Simulation summary

Formula; Symmetry; Case; Theory; Result; lab value
BeAg2TiS4; I-42m, no. 121; -; DFT-HSE06; lowest q = 0 optical phonon frequency ν_opt (minus sign if imaginary) 52.51 cm^-1; -
Cd2Zn2S3Se; Cmm2, no. 35; -; BEEF-vdW; lowest q = 0 optical phonon frequency ν_opt (minus sign if imaginary) 48.95 cm^-1; -
VMnZn; I4mm; -; DFT-HSE06; lowest q = 0 optical phonon frequency ν_opt (minus sign if imaginary) 182.8 cm^-1; -
Nb4ZnC2P; P-6m2, no. 187; -; MACE-MPA-0 (machine-learned potential); lowest q = 0 optical phonon frequency ν_opt (minus sign if imaginary) 84.18 cm^-1; -
2H-carborundum; P63mc, no. 186; -; DFT-r2SCAN; "lowest q = 0 optical phonon frequency ν_opt (minus sign if imaginary) 271.4 cm^-1; lattice thermal conductivity at 300 K, averaged over x, y and z 470.9 W/(m·K); basal-plane (⊥ c) lattice thermal conductivity at T = 300 K 492.6 W/(m·K); κL along the c axis at 300 K 427.4 W/(m·K); average lattice thermal conductivity of the isotopically pure crystal at 300 K 531.9 W/(m·K)"; "SiC (4H, P63mc): thermal conductivity 345 W/(m K) (single crystal, along c, 300 K, semi-insulating); SiC (6H, P63mc): thermal conductivity 4.9 W/(cm K) (298 K), thermal conductivity 4.9 W/(cm K) (in the basal plane, 298 K)"
YNbO4; P2/c; at 2.5 GPa; DFT-PBEsol; "lowest q = 0 optical phonon frequency ν_opt (minus sign if imaginary) 146.7 cm^-1; ⟨ε∞⟩ 5.008; orientationally averaged refractive index in the long-wavelength limit 2.238"; -
CaPdAg4; F-43m, no. 216; under biaxial strain of -0.5% in the (111) plane; DFT-PBEsol; lowest q = 0 optical phonon frequency ν_opt (minus sign if imaginary) 33.85 cm^-1; -
MoNiAl2; Fm-3m, no. 225; biaxially strained by +3% in the (001) plane, cell otherwise fixed; EAM (force field); lowest q = 0 optical phonon frequency ν_opt (minus sign if imaginary) 151.4 cm^-1; -